{"compound": "hexagonal Y5Ge3", "space_group": "P63/mcm, hexagonal", "system": "bismuth-for-yttrium substitution (8-fold site), 1 in every 20 substituted", "method": "r2SCAN", "substitution energy E_sub [eV]": 1.94}
{"compound": "rhombohedral CaCr2HfO6", "space_group": "R3, rhombohedral", "system": "manganese-for-chromium substitution (site 1 of 2), 1 in every 8 substituted", "method": "r2SCAN+rVV10", "remark": "doubtful: it includes the strain energy of another functional's geometry", "substitution energy E_sub [eV]": 1.11}
{"compound": "tetragonal BaCaZn", "space_group": "P4/nmm, tetragonal", "system": "silver-for-zinc substitution, 1 in every 8 substituted", "method": "r2SCAN+D4", "substitution energy E_sub [eV]": -0.03}
{"compound": "Nb3CrAl2C2", "space_group": "P3m1", "system": "In substituting for Al (15-fold site), 1 in 8", "method": "rMS-RPBEl", "remark": "doubtful: it includes the strain energy of another functional's geometry", "substitution energy E_sub [eV]": 0.51}
{"compound": "orthorhombic copper zinc germanium sulfide", "system": "selenium-for-sulfur substitution (site 2 of 3), 1 in every 16 substituted", "method": "HSE06", "substitution energy E_sub [eV]": 0.30}
{"compound": "Ru3CuAl6", "space_group": "C2", "system": "Fe substituting for Cu, 1 in 4", "method": "HSE06", "substitution energy E_sub [eV]": 0.16}
{"compound": "orthorhombic Ca2VO3", "space_group": "Immm, orthorhombic", "system": "nitrogen-for-oxygen substitution (site 1 of 2), 1 in every 24 substituted", "method": "SOGGA", "remark": "doubtful: it includes the strain energy of another functional's geometry", "substitution energy E_sub [eV]": 3.07}
{"compound": "L12 FePd3", "system": "platinum-for-iron substitution, 1 in every 8 substituted", "method": "LDA", "remark": "doubtful: it includes the strain energy of another functional's geometry", "substitution energy E_sub [eV]": -0.12}
{"compound": "delta-AuSn", "space_group": "P63/mmc, hexagonal", "system": "iron-for-gold substitution, 1 in every 16 substituted", "method": "PBEsol", "substitution energy E_sub [eV]": 0.95}
{"compound": "trigonal WTi2C2Si", "space_group": "P3m1, trigonal", "system": "manganese-for-titanium substitution (site 3 of 4), 1 in every 16 substituted", "method": "HSE06", "remark": "doubtful: the cells may differ in a second way, such as a distortion that only some of them made, so their differences needn't come from the stated change", "substitution energy E_sub [eV]": 2.53}
{"compound": "tetragonal Ta2NbAl9", "space_group": "I4/mmm, tetragonal", "system": "iron-for-aluminum substitution (site 4 of 4), 1 in every 36 substituted", "method": "SevenNet-l3i5 (machine-learned potential)", "substitution energy E_sub [eV]": 1.18}
{"compound": "triclinic ScInN2", "space_group": "P1, triclinic", "system": "titanium-for-scandium substitution (site 3 of 3), 1 in every 6 substituted", "method": "SOGGA", "substitution energy E_sub [eV]": 0.84}